Compound	Symmetry	Functional	Atomic volume [Å^3/atom]
tetragonal AuAgCs2Br6	I4/mmm	rev-vdW-DF2	33.4
monoclinic VMnNaBr6	C2	r2SCAN+U+rVV10	27.6